Calculated properties

GaZn2Y3 in P-3m1, neutral point defect Vac_Ga, 36-atom cell by DFT-PBEsol → mean radial shift ⟨Δr⟩ of the defect's first neighbours (negative if inward) -0.023 Å, largest atomic shift in the host crystal 0.031 Å
SnZr4C2Se in P-6m2, neutral point defect Vac_Zr (site 2 of 2), 32-atom cell by DFT-r2SCAN → mean radial shift ⟨Δr⟩ of the defect's first neighbours (negative if inward) 0.138 Å, largest atomic shift in the host crystal 0.138 Å
GaBa2AsO in P-1, neutral point defect Vac_Ga, 30-atom cell by DFT-r2SCAN → mean radial shift ⟨Δr⟩ of the defect's first neighbours (negative if inward) 1.252 Å, largest atomic shift in the host crystal 1.256 Å
Sn4ZnCo2 in R-3m, neutral point defect Zn_Co, 28-atom cell by DFT-r2SCAN → mean radial shift ⟨Δr⟩ of the defect's first neighbours (negative if inward) 0.110 Å, largest atomic shift in the host crystal 0.159 Å
Sn3PtNb12 in Pmmm, neutral point defect Vac_Nb (site 5 of 5), 32-atom cell by DFT-r2SCAN → mean radial shift ⟨Δr⟩ of the defect's first neighbours (negative if inward) -0.004 Å, largest atomic shift in the host crystal 0.128 Å
Bi3Ca5 in P6_3/mcm, neutral point defect Ca_Bi, 32-atom cell by DFT-r2SCAN → mean radial shift ⟨Δr⟩ of the defect's first neighbours (negative if inward) 0.088 Å, largest atomic shift in the host crystal 0.661 Å
MoW2Ta3 in Pm, neutral point defect Vac_Mo, 36-atom cell by DFT-r2SCAN → mean radial shift ⟨Δr⟩ of the defect's first neighbours (negative if inward) -0.045 Å, largest atomic shift in the host crystal 0.147 Å
Ru2CuZn9 in P4/mmm, neutral Ru-on-Zn antisite (site 4 of 4), 48-atom cell by DFT-r2SCAN → mean radial shift ⟨Δr⟩ of the defect's first neighbours (negative if inward) 0.003 Å, largest atomic shift in the host crystal 0.127 Å